Crystal	System	Theory	Distance between the Al and Cl atoms that become bonded in the reaction [Å]	Mayer bond index of the Al-Cl bond that the reaction creates
the product complex of the gas-phase ligand exchange SnH3Cl + AlH3 → SnH4 + AlH2Cl	singlet	ωB97X-D3(BJ)	2.14	1.02
gas-phase SnCl2···Al(C2H5)3 adduct formed prior to ligand exchange to Sn(C2H5)Cl and Al(C2H5)2Cl	singlet	ωB97X-D3(BJ)	2.46	0.41